DFT results

- Sc₄HfN₅(010) (Immm), 8.9 Å film: GAM (remark: doubtful) workfunction 2.4 eV
- PtBi₂Se(112̄0) (R3̄m), 7.9 Å film: DFT-r2SCAN workfunction 4.3 eV
- Hf₂TaSSe₅, neutral sulfur on the selenium site (site 2 of 5) in a sheet, 27-atom cell: optB88-vdW (remark: doubtful) workfunction 5.1 eV
- Rh₂Cu₅(100) (C2/c), 11.4 Å film: HSEsol workfunction 4.4 eV
- SrCa2Au (Pnma), (010) surface, 5.0 Å film: DFT-PBEsol workfunction 2.6 eV
- MgPdGa, (10-10) film, about 8 Å thick (on the ordered crystal's own axes): BLYP workfunction 3.8 eV
- FeRh₂Al₃(110) (P4/mmm), 6.2 Å film: DFT-HSE06 workfunction 4.7 eV
- Ta3W2Mo3 (Immm), (010) surface, 6.7 Å film: DFT-HSE06 workfunction 4.8 eV
- Ta₃W₃Mo(112̄0) (R3m), 9.0 Å film: DFT-HSE06 workfunction 4.8 eV
- EuPtGe3 (I4mm), (100) surface, 8.9 Å film: DFT-r2SCAN workfunction 4.2 eV
- RhIn₂(111) (Fm3̄m), 10.9 Å film: DFT (LDA) workfunction 4.4 eV
- HfNbCSn (P63mc), (11-20) surface, 8.1 Å film: DFT-r2SCAN workfunction 3.8 eV
- Hf4MoPd3 (P4/mmm), (110) surface, 6.9 Å film: DFT-PBEsol workfunction 4.1 eV
- YbAu2Si2, (100) film, about 11 Å thick, with Ni for the outermost Au: DFT-HSE06 workfunction 4.0 eV
- NiCuAl(010) (Cmcm), 5.9 Å film: DFT-HSE06 workfunction 4.6 eV
- LaRh6In5 (Cmmm), (010) surface, 6.8 Å film: DFT-r2SCAN workfunction 4.5 eV
- CaCu2Si (R-3m), (10-10) surface, 4.7 Å film: DFT-PBEsol workfunction 3.1 eV
- SrCuMnGe₂(100) (I4̄m2), 8.4 Å film: HISS workfunction 4.0 eV
- Li, (0001) thin film, about 15 Å thick, with Ag for the outermost Li: TASK workfunction 3.3 eV
- CaMgIn(001) (Pnma), 8.7 Å film: AM05 workfunction 2.4 eV
- Zr₃ZnIn₂(110) (P4/mmm), 8.7 Å film: DFT-HSE06 workfunction 3.9 eV
- MnAu₂Sn₆(001) (Immm), 7.1 Å film: optB86b-vdW workfunction 4.7 eV
- Co2N (Pnnm), (100) surface, 10.6 Å film: DFT-r2SCAN workfunction 4.5 eV
- Au7Ag5 (C2/m), (010) surface, 8.6 Å film: BEEF-vdW workfunction 4.9 eV